formula & space group & case & functional & remark & result \\
\hline
Al1 As2 In3 P2 & No. 38 & - & r²SCAN & - & lowest zone-center optical phonon frequency (negative if imaginary) 47.71 1/cm \\
Al4GeO8 & C2/m & - & r²SCAN & - & mean electronic dielectric constant ε∞ 3.028; n_avg (long-wavelength limit, mean over directions) 1.740 \\
2H-ScCuO2 & P63/mmc & -3% uniaxial strain along [1-100] & r²SCAN & - & static dielectric constant κ 12.2 \\
Ca6 O8 Sn1 & No. 225 & pressure: 3 GPa & LDA & - & volume per atom 13.5 Å^3/atom \\
Al1 Hf1 Rh4 Zn2 & No. 123 & - & TM & - & volume per atom 14.0 Å^3/atom \\
Ca1 Mg3 Zn1 & No. 107 & - & HSE06 & doubtful: it includes the strain energy of another functional's geometry & enthalpy of formation -0.04 eV per atom \\
O8 Pb1 Si1 Sn2 & No. 44 & - & PBEsol & - & lowest zone-center optical phonon frequency (negative if imaginary) 69.05 1/cm \\
cubic perovskite barium zirconium trisulfide & - & - & PBEsol & - & lowest zone-center optical phonon frequency (negative if imaginary) -49.94 1/cm; optical anisotropy Δn (ne − no) 0.000 \\
Cs1 F4 Na1 Rb2 & No. 44 & - & HSE06 & doubtful & harmonic mean of the directional hole effective masses 4.162 m_e \\
Ga2 Ir2 La1 & No. 139 & - & PBEsol & - & bulk resistivity at room temperature 19.4 μΩ·cm \\
YCoSi & P4/nmm & - & PBEsol & - & magnetization M 0.04 μ_B/atom \\
Ti2Se3 & R-3c & +0.5% biaxial strain in the (0001) plane & LAK & - & electronic DOS in a window of about ±0.2 eV centered on the Fermi energy 0.486 states/eV per atom \\